Computed values

Compound  Case  Theory  Result
second TS in the aqueous Hf-O bond-breaking reaction between HF and the Hf(OH)3-OHf(OH)3 cluster model of HfO2  no further explicit waters, etchant at 1 mol/L, a path on which the metal first binds the new group; at this point: H transfer  ωB97M-V/SMD//B3LYP-D4  bond order (Wiberg) of the Hf–O linkage to the departing fragment 0.47; intrinsic atomic orbital (IAO) charge on the Hf center 1.88 e; IAO-derived partial atomic charge on the O being displaced -0.85 e
fourth transition state in the aqueous cleavage of the Hf-O bond of HfF3-OSi(OH)3 (a cluster model of a silicate of Hf) by H3PO4  3 further explicit waters, etchant at 1 mol/L, a path on which the metal first binds the new group; at this point: Hf-O breaks  ωB97M-V/SMD//B3LYP-D4  bond order (Wiberg) of the Hf–O linkage to the departing fragment 0.11; intrinsic atomic orbital (IAO) charge on the Hf center 1.88 e; IAO-derived partial atomic charge on the O being displaced -0.87 e
1st TS of Hf-O scission in HfO2 wet etching (etchant H3PO4, water solvent, cluster model Hf(OH)2F-OHf(OH)3)  3 further explicit waters, etchant at 1 mol/L, a path on which the metal first binds the new group; at this point: Hf-O forms  ωB97M-V/SMD//B3LYP-D4  bond order (Wiberg) of the Hf–O linkage to the departing fragment 0.84; Wiberg index for the partially formed Hf-O bond 0.10
first intermediate (IM1) of the aqueous HfF3-OHf(OH)3 + H3PO4 reaction (Hf–O cleavage, HfO2 cluster model)  3 further explicit waters, etchant at 1 mol/L, a path on which the metal first binds the new group; at this point: with the bond whole and a new group other than water on the metal  ωB97M-V/SMD//B3LYP-D4  bond order (Wiberg) of the Hf–O linkage to the departing fragment 0.75; intrinsic atomic orbital (IAO) charge on the Hf center 1.80 e; IAO-derived partial atomic charge on the O being displaced -0.84 e
TS1 for Hf–O bond cleavage in Hf(OH)3-OHf(OH)3 (HfO2 cluster model) by aqueous HF2⁻  3 further explicit waters, etchant at 1 mol/L, a path on which the metal first binds the new group; at this point: Hf-F forms and H transfer  ωB97M-V/SMD//B3LYP-D4  bond order (Wiberg) of the Hf–O linkage to the departing fragment 0.43; intrinsic atomic orbital (IAO) charge on the Hf center 1.78 e; IAO-derived partial atomic charge on the O being displaced -0.82 e; Wiberg index for the partially formed Hf-F bond 0.07